Simulation summary

Crystal  Symmetry  Case  Method  Remark  Result  measured
β-silicon nitride  P63/m  -1.5% biaxial strain in the (0001) plane  PBE  -  hole conductivity effective mass (directional harmonic mean) 0.992 m_0; strain energy 8.373 meV per atom; average in-plane stress (σ_xx + σ_yy)/2 (tensile > 0) -8.382 GPa  -
BiSb3SeTe5  R3m  -  r²SCAN+D4  doubtful: the gap is so narrow that the bands may be inverted  hole conductivity effective mass (directional harmonic mean) 0.039 m_0  -
TaNbO5  P21/m  +1.2% uniaxial strain along [010]  PBE  doubtful  hole conductivity effective mass (directional harmonic mean) 2.287 m_0  -
Sc3AlO6  R3  -  PBE  doubtful  hole conductivity effective mass (directional harmonic mean) 1.353 m_0  -
Na4Au2SbAs  Amm2  +1.5% biaxial strain in the (100) plane, other dimensions held  PBE  -  hole conductivity effective mass (directional harmonic mean) 0.315 m_0; strain energy 1.920 meV per atom; average in-plane stress (σ_xx + σ_yy)/2 (tensile > 0) 0.930 GPa  -
ordered GaP0.75As0.25  Pmm2  -  LDA  -  hole conductivity effective mass (directional harmonic mean) 0.180 m_0  -
ordered Ge0.5Si2.5N4  Pm  -3% biaxial strain in the (010) plane  GFN1-xTB (tight binding)  -  hole conductivity effective mass (directional harmonic mean) 1.715 m_0; strain energy 25.56 meV per atom; average in-plane stress (σ_xx + σ_yy)/2 (tensile > 0) -12.09 GPa  -
hexagonal gallium phosphide  -  +1.5% uniaxial strain along [1-100], other dimensions held  PBEsol  -  hole conductivity effective mass (directional harmonic mean) 0.255 m_0; strain energy 2.026 meV per atom; σ_uniaxial (tensile > 0) 2.353 GPa  unstrained GaP (F-43m): hole mass = 0.5 m_e (298 K)
Sn3Ge2SiN8  Pm  +1.5% uniaxial strain along [100]  PBE  doubtful  hole conductivity effective mass (directional harmonic mean) 1.678 m_0  -
HfZr3Se6S2  -  atomically thin sheet  PBEsol  -  hole conductivity effective mass (directional harmonic mean) 0.167 m_0  -
Cs2RbTaO8  I-42m  +3% biaxial strain in the (001) plane  PW91  -  hole conductivity effective mass (directional harmonic mean) 5.234 m_0  -
Sn3Si5  C2/c  -2.4% uniaxial strain along [100]  PBE  -  hole conductivity effective mass (directional harmonic mean) 0.134 m_0; strain energy 5.184 meV per atom; σ_uniaxial (tensile > 0) -2.709 GPa  -
B2 cesium iodide  -  at 4 GPa  PBEsol+D3(BJ)  doubtful  hole conductivity effective mass (directional harmonic mean) 0.567 m_0  -
BiNbC2  R3m  -  r²SCAN+rVV10  doubtful  hole conductivity effective mass (directional harmonic mean) 0.504 m_0  -
27R-SiC  R3m  +1% biaxial strain in the (0001) plane  PBEsol  -  hole conductivity effective mass (directional harmonic mean) 0.619 m_0; strain energy 3.724 meV per atom; average in-plane stress (σ_xx + σ_yy)/2 (tensile > 0) 5.732 GPa  unstrained SiC (phase not stated): hole mass = 1 m_e
cubic ScPb2TaO6  Fm-3m  -  PBEsol  -  hole conductivity effective mass (directional harmonic mean) 0.458 m_0  -